According to r²SCAN, a Ga atom (bonded to 4 O; 3.54 Å from the defect) at an O vacancy holding one H (charge -1; as H on metal; the missing O was bonded to 2 In and 1 Ga; nearest metals Ga at 1.6 Å, In at 2.1 Å, In at 2.7 Å, Ga at 3.5 Å and Ga at 3.6 Å) in amorphous phase of InGaZnO$_4$ (270 K/ps quench) (remark: not checked against measurements; a learned potential made the glass; it may ionize in a larger cell; metals trap two of the electrons, and in HSE06 such forms are almost never as stable as charge +1; without the cell's charged background, about 0.2 eV higher per unit of positive charge; with the core hole its sign may differ) has an initial-state chemical shift of the Ga 1s binding energy from its mean in the defect-free film of -0.04 eV and an initial-state ΔBE(Ga 1s) vs. the same atom without the defect of -0.31 eV.